Q: What does AM05 give for a substitutional Cd impurity at the Ga site (Cd_Ga) in L12 GaFe3 (site fraction 1/8)?
A: The density of states within about 0.4 eV of the Fermi level is 0.710 states/eV per atom, the spin polarisation near the Fermi level is -39.40 %, the net spin moment of the cell is 56.57 μB and the largest spin moment on one atom is 2.395 μB.

Q: What does r²SCAN+rVV10 give for AlCoLa(100) (P2_1/c) (t_film = 9.4 Å)?
A: The work function is 2.72 eV.

Q: What does DFT-PBEsol give for a substitutional Sr impurity at the Hf site (Sr_Hf) (4-fold site) in Hf3Ge2 (P4/mbm) (site fraction 1/18)?
A: The substitution energy is 2.89 eV.

Q: What does DFT (LDA) give for a sheet of Pt4S3Se5 (remark: doubtful)?
A: The ionization energy is 5.82 eV.

Q: What does PET-OMat-S (machine-learned potential) give for a substitutional Pd impurity at the Ru site (Pd_Ru) in Heusler AlRu2Nb (site fraction 1/16)?
A: The substitution energy is 0.59 eV.

Task: estimate the DFT-r2SCAN result for InNbTi2 (Fm-3m).
Answer: lattice constant a 6.595 Å

Task: estimate the DFT-r2SCAN result for Ga2InAs2Sb(100) (I-4m2) (t_film = 10.5 Å).
Answer: mean distance to the nearest neighbour 2.526 Å, distance between the film's outermost nuclei 9.086 Å and shortest distance between two atoms 2.420 Å

Task: estimate the DFT-HSE06 result for a substitutional Pb impurity at the Ag site (Pb_Ag) in Al7Ag2La2Sr (C2/m) (site fraction 1/6).
Answer: density of states within about 0.4 eV of the Fermi level 0.290 states/eV per atom

Q: What does DFT-PBEsol give for Ca2YAu3 (C2/m)?
A: The density of states within about 0.4 eV of the Fermi level is 0.589 states/eV per atom.

Q: What does DFT-HSE06 give for NiMn5Pd2Pt4Fe4 (P2/m) (remark: not the ground state; doubtful: it includes the strain energy of another functional's geometry)?
A: The formation energy is -0.39 eV/atom.

Q: What does DFT-r2SCAN give for Fe7V6(10-11) (R-3m) (t_film = 7.8 Å) (remark: doubtful)?
A: The net magnetic moment is 1.18 μB/atom.

Q: What does DFT-r2SCAN give for a neutral Sb-on-Ti antisite (Sb_Ti) (next to 4 Sb and 8 Ti) in In2Ti5Sb (I4/mmm) (32-atom host supercell)?
A: The mean outward shift of the defect site's first shell of neighbours is 0.036 Å and the largest shift of a host atom is 0.161 Å.